DFT results

With HSE06 hybrid DFT, we obtain for Ce_Al in AlN (charge state +1) a Ce-N bond length (3 nearest N atoms) of 2.13 Å, a stretching force constant between cerium and each of its 3 nearest nitrogen atoms of 11.0 eV/Å², a d(Ce–N) for the 4th nearest N atom of 2.20 Å and a spring constant along the line from cerium to the 4th closest nitrogen atom of 8.0 eV/Å².